Computed values

Calculations on the neutral Sc vacancy (V$_{\mathrm{Sc}}$) in La$_2$YSc (Cm) (36-atom simulation cell, with respect to the elemental phases) with LDA (remark: doubtful: it includes the strain energy of another functional's geometry) yield a defect formation energy of 1.29 eV. Calculations on the neutral Au self-interstitial (Au$_{\mathrm{i}}$) in Au$_5$Ag$_7$ (Pmm2) (supercell of 36 atoms, under silver-rich conditions) with r2SCAN-L (remark: doubtful: it includes the strain energy of another functional's geometry) yield a defect formation energy of 3.91 eV. Calculations on the neutral Sc vacancy (Vac$_{\mathrm{Sc}}$) (site 2 of 2) in Sc$_2$ZnVO$_6$ (P1) (30-atom simulation cell, with respect to the elemental phases) with r²SCAN yield a defect formation energy of 7.53 eV. With r²SCAN, we obtain for the neutral Mg vacancy (V$_{\mathrm{Mg}}$) (next to 1 Ir, 3 Mg and 3 Pd) in Mg$_6$IrPd$_2$ (P$\bar{3}$m1) (36-atom simulation cell, with respect to the elemental phases) a defect formation energy of 0.76 eV. With mBEEF, we obtain for a neutral Hf vacancy in Sc3Hf3MnBi2 (P-62m) (27-atom cell, from the pure elements) (remark: doubtful: it includes the strain energy of another functional's geometry) a defect formation energy of 1.88 eV. Calculations on a neutral Mo-on-Nb antisite in Nb2WMo (P4/mmm) (32-atom cell, from the pure elements) with HSE (remark: doubtful: it includes the strain energy of another functional's geometry) yield a defect formation energy of 0.01 eV. With SevenNet-l3i5 (machine-learned potential), we obtain for a neutral Rh vacancy in RhCo4Ga5 (P4/mmm) (40-atom cell, from the pure elements) a defect formation energy of 1.25 eV. Calculations on a neutral H interstitial in SnGe14Si (R3m) (48-atom cell, from the pure elements) with MACE-MPA-0 (machine-learned potential) yield a defect formation energy of 0.99 eV. Calculations on the neutral As vacancy (V$_{\mathrm{As}}$) in SrRh$_6$GeAs$_3$ (P$\bar{6}$m2) (33-atom simulation cell, with respect to the elemental phases) with HSE (remark: doubtful: it includes the strain energy of another functional's geometry) yield a defect formation energy of 3.08 eV. With r²SCAN, we obtain for a neutral Tl antisite on the Al site (Tl$_{\mathrm{Al}}$) in NaTl$_2$AlF$_6$ (Fm$\bar{3}$m) (40-atom simulation cell, with respect to the elemental phases) a defect formation energy of 8.34 eV. With r2SCAN+rVV10, we obtain for the neutral Cd vacancy (V$_{\mathrm{Cd}}$) in Cd$_2$Zn$_2$SSe$_3$ (Amm2) (32-atom simulation cell, with respect to the elemental phases) (remark: doubtful: it includes the strain energy of another functional's geometry) a defect formation energy of 3.76 eV. With LDA, we obtain for the neutral In vacancy (V$_{\mathrm{In}}$) in PdAu$_2$In (P4/mmm) (32-atom simulation cell, with respect to the elemental phases) (remark: doubtful: it includes the strain energy of another functional's geometry) a defect formation energy of 1.68 eV.